amorphous InGaZnO4 with a low mass density of 4.75 g cm⁻³, In atom (neighbours O at 2.00, 2.07, 2.08, 2.21 and 2.22 Å; nearest metal Ga at 2.96 Å; 4.88 Å from the defect) at an O vacancy (charge +1; the missing O was bonded to 2 In and 1 Ga; nearest metals Ga at 1.9 Å, In at 2.0 Å, In at 2.5 Å, Ga at 3.3 Å and In at 3.7 Å) by HSE06 on r²SCAN geometries (remark: a learned potential made the glass; this form is never the stable one in HSE06) → s-like net spin within the atom's PAW radius 0.002 electrons, p-orbital spin population in the atom's PAW sphere 0.002 electrons, d spin density integrated over the atom's PAW sphere 0.001 electrons